AlBN2 in P-6m2 by rev-vdW-DF2 => lattice constant a 2.875 Å, lattice parameter c 6.906 Å, calculated density 2.211 g/cm3, mean nearest-neighbour (NN) spacing 1.660 Å
LaCoAgSi2 in I-4m2 by DFT (PBE) (remark: doubtful: it includes the strain energy of another functional's geometry) => E_form -0.42 eV per atom